DFT results

CuO(iPr-amd) adsorbed on Cu(111), iPr-amd: N,N'-diisopropylacetamidinate; RPBE//rev-vdW-DF2 (remark: the same calculation in rev-vdW-DF2 missed its lab check); ΔE<sub>f</sub> (vs. Cu(s), CH<sub>4</sub>(g), NH<sub>3</sub>(g), H<sub>2</sub>O(g), H<sub>2</sub>(g)) 10.50 eV
amorphous InGaZnO<sub>4</sub> (a-InGaZnO<sub>4</sub>), O atom (bonded to 2 Ga and 1 Zn; 3.14 Å from the defect) at an O vacancy (charge 0; the missing O was bonded to 1 Ga and 3 Zn; nearest metals Zn at 1.7 Å, Zn at 1.8 Å, Ga at 1.8 Å, Zn at 2.6 Å and In at 3.4 Å); LAK on r²SCAN geometries (remark: such values missed their lab check; a learned potential made the glass); nuclear quadrupole coupling constant C_Q of ¹⁷O 4.11 MHz